DFT results

Sc2HfP2 (space group #127) was studied in N12-SX, where its density of electronic states g(E) within roughly 0.4 eV on either side of the Fermi level equals 0.508 states/eV per atom.
Within r2SCAN+rVV10, the Rb2PdCl3I(110) surface (space group #38) (t_film = 4.1 Å) is found to have a CBM depth below vacuum of 3.76 eV.
Within HSE12, the Co4NiIn5(110) surface (space group #123) (t_film = 4.4 Å) (remark: doubtful: it includes the strain energy of another functional's geometry) is found to have a surface energy of 0.50 J/m^2.
the Pb2O3(001) surface (space group #14) (t_film = 7.2 Å) was studied in DFT (r2SCAN), where its ionization potential (IP) equals 5.71 eV.
BaMg3 (space group #225) was studied in N12-SX (remark: doubtful), where its average electron speed at the Fermi level equals 4.023 10⁵ m/s.
A Va_Si^× center (next to 5 Pt, 2 Si and 1 Ti) in TiPt3Si3Ge (space group #6) (32-atom supercell) was studied in HSE12s, where its density of electronic states g(E) within roughly 0.4 eV on either side of the Fermi level equals 0.273 states/eV per atom.
Within r2SCAN+D3(BJ), ordered ScAl0.5In0.5Se3 (space group #8) is found to have a volumetric mass density of 4.778 g/cm3, an average nearest-neighbor distance of 2.580 Å, an a of 19.10 Å, a unit-cell edge length b of 3.783 Å, a c-axis length of 6.785 Å and a lattice parameter β (conventional cell) of 90.03 degrees.
Cu4Sn3Bi (space group #25) was studied in DFT (r2SCAN), where its volume equals 19.4 Å³/atom.
Within SCAN+rVV10, a (110)-oriented slab of MgTiZn2 (slab thickness of about 9 Å) is found to have a WF of 4.53 eV.
Within hybrid DFT (HSE06), the AgAsO3(110) surface (space group #12) (t_film = 12.2 Å) is found to have a theoretical min. direct gap of 2.285 eV.
Within r2SCAN+D3(BJ), a free-standing 2D crystal of ZrTe2 (space group #166) (number of layers: 2) is found to have a density of electronic states g(E) within roughly 0.2 eV on either side of the Fermi level of 0.222 states/eV per atom.
Within DFT (PBEsol), Y substituting for Ba (11-fold site) in Ba2InTe4 (space group P21/m) (1 in 8) (remark: doubtful) is found to have a ΔE_sub of 1.19 eV.
Sb substituting for Se in SrSeO3 (space group Pnma) (12.5% Sb) was studied in sX-LDA, where its theoretical widest band gap in the vicinity of the Fermi level equals 2.383 eV, its theoretical electronic gap between occupied and empty levels equals 1.350 eV, its M_tot per cell equals 1 μ_B and its maximum atom-resolved spin moment equals 0.334 μ_B.
the NiTaO4(110) surface (space group #109) (t_film = 4.6 Å) was studied in r2SCAN+rVV10, where its net magnetization equals 0.17 μB/atom.
A Sn_Al center in SrAlSi2 (space group #164) (doped with 25% tin) was studied in WC, where its density of electronic states g(E) within roughly 0.4 eV on either side of the Fermi level equals 0.300 states/eV per atom.
Co substituting for Ta in TaTe4 (space group Cccm) (1 in 8) was studied in DFT (r2SCAN) (remark: doubtful: the moment doesn't fit the electron count, so bands are partly filled on this k-mesh), where its M_tot per cell equals 2.152 μ_B and its maximum atom-resolved spin moment equals 2.066 μ_B.
Within DFT (PBEsol), the (010) surface of MgCdSSe (space group Pm) (14.6 Å film) is found to have a surface energy of 0.46 J/m^2.
An In_Pd center in SrPdAgGe2 (space group #119) (1 out of 5) was studied in DFT (r2SCAN), where its a equals 4.455 Å, its c-axis length equals 10.59 Å, its average of the 4 shortest interatomic distances from the doping site equals 2.783 Å and its atomic volume change ΔΩ/Ω0 equals 2.170 %.
Within DFT (r2SCAN), a Mn_Ge center in thortveitite-type In2Ge2O7 (1 out of 6) is found to have a M_tot per cell of 3 μ_B and a maximum atom-resolved spin moment of 2.427 μ_B.
Within DFT (LDA), Te substituting for Se (site 3 of 7) in TiSn3SSe7 (space group Pm) (1 in 14) is found to have a theoretical electronic gap between occupied and empty levels of 0.000 eV.
Within DFT (r2SCAN), a Va_Ga^× center in Pt2AgGa (space group #123) (32-atom supercell) is found to have an average displacement of first-nearest-neighbor atoms away from the defect site of -0.049 Å and a largest host-atom relaxation distance of 0.146 Å.
Within DD-PBE0, a Ca_Y center in perovskite LaYO3 (1 out of 8) (remark: doubtful: the run may have ended in a false, metastable or unconverged electronic or spin state) is found to have a maximum atom-resolved spin moment of 0.232 μ_B.
Within PET-MAD-S 1.6 (machine-learned potential), a Br_Se center (4-fold site) in Chevrel-phase Mo6BiSe8 (1 out of 16) is found to have a ΔE_sub of -0.14 eV.
the CrPtNi3(100) surface (space group #12) (t_film = 12.7 Å) was studied in hybrid DFT (HSE06) (remark: doubtful: it includes the strain energy of another functional's geometry), where its surface energy equals 1.92 J/m^2.
the SrScAs(100) surface (space group #129) (t_film = 19.1 Å) was studied in r2SCAN+D3(BJ)-ATM, where its density of electronic states g(E) within roughly 0.2 eV on either side of the Fermi level equals 0.715 states/eV per atom.
A B_N center in ordered Sc1.5Al0.5N (space group #194) (1 out of 16) was studied in DFT (PBEsol), where its density of electronic states g(E) within roughly 0.4 eV on either side of the Fermi level equals 0.433 states/eV per atom.
Within hybrid DFT (HSE06), the CaZnSn(001) surface (space group #62) (t_film = 15.9 Å) is found to have a theoretical bandgap of 0.00 eV.
Within DFT (r2SCAN), Pt6S7O (space group R32) is found to have a density of electronic states g(E) within roughly 0.4 eV on either side of the Fermi level of 0.948 states/eV per atom.
Mn2Co4PdPtNi8 (space group #121) was studied in PET-OMat-S (machine-learned potential), where its formation energy per atom equals -0.03 eV/atom.
A (11-20)-oriented slab of SrAgCu (slab thickness of about 11 Å) was studied in HISS, where its WF equals 3.05 eV.
Fe substituting for Pt in PtCu3 (space group Pm-3m) (1 in 8) was studied in hybrid DFT (HSE06) (remark: doubtful: it includes the strain energy of another functional's geometry), where its ΔE_sub equals 1.32 eV.
Within DFT (r2SCAN), Hf substituting for V in VRh (space group P4/mmm) (1 in 16) (remark: doubtful: it includes the strain energy of another functional's geometry) is found to have a ΔE_sub of -0.78 eV.